At the r2SCAN level, an H atom (neighbours Ga at 1.61 Å (which has 3 O), In at 1.97 Å (5 O); nearest O at 2.54 and 2.55 Å) at an O vacancy holding one H (charge +1; as H on metal; the missing O was bonded to 1 In and 2 Ga; nearest metals Ga at 1.7 Å, In at 2.1 Å, Ga at 2.3 Å, Ga at 3.2 Å and Ga at 3.4 Å) in amorphous In-Ga oxide (In:Ga = 1:5) (remark: such values missed their lab check, which had only other elements; a learned potential made the glass) shows a ²H quadrupole coupling constant C_Q of 0.082 MHz and an asymmetry parameter of the nuclear quadrupole interaction of 0.12.
At the LAK on r²SCAN geometries level, an H atom (neighbours In at 2.04 Å (which has 5 O), In at 2.08 Å (4 O), In at 2.44 Å (5 O); nearest O at 2.65 and 2.69 Å) at an O vacancy holding one H (charge +1; as H on metal; the missing O was bonded to 4 In; nearest metals In at 2.2 Å, In at 2.3 Å, In at 2.3 Å, In at 2.6 Å and In at 3.9 Å) in amorphous-phase In₂O₃ (remark: such values missed their lab check, which had only other elements; a learned potential made the glass) shows a ²H quadrupole coupling constant C_Q of -0.027 MHz and an asymmetry parameter of the nuclear quadrupole interaction of 0.46.
At the LAK on r²SCAN geometries level, an H atom (neighbours Zn at 1.61 Å (which has 3 O), Zn at 1.86 Å (4 O); nearest O at 2.46 and 2.51 Å) at an O vacancy holding one H (charge -1; as H on metal; the missing O was bonded to 2 In and 2 Zn; nearest metals In at 1.4 Å, In at 2.3 Å, Zn at 2.4 Å, Zn at 3.1 Å and Zn at 3.1 Å) in amorphous InGaZnO_x (In/Ga/Zn molar ratio 2/1/3) (remark: such values missed their lab check, which had only other elements; a learned potential made the glass; it may ionize in a larger cell; metals trap two of the electrons, and in HSE06 such forms are almost never as stable as charge +1) shows a ²H quadrupole coupling constant C_Q of 0.050 MHz and an asymmetry parameter of the nuclear quadrupole interaction of 0.64.
At the r2SCAN level, an H atom (neighbours Zn at 1.74 Å (which has 3 O), In at 1.90 Å (5 O); nearest O at 2.46 and 2.48 Å) at an O vacancy with one H 3.8 Å away (charge -1; as H on metal; the missing O was bonded to 3 In and 1 Zn; the metals nearest to the vacant site are Zn at 1.8 Å, In at 1.8 Å, In at 2.2 Å, Zn at 2.9 Å and In at 3.2 Å) in a-In-Zn-O (cation ratio In:Zn = 2:1) (remark: such values missed their lab check, which had only other elements; a learned potential made the glass; it may ionize in a larger cell; metals trap two of the electrons, and in HSE06 such forms are almost never as stable as charge +1) shows a ²H quadrupole coupling constant C_Q of 0.052 MHz and an asymmetry parameter of the nuclear quadrupole interaction of 0.39.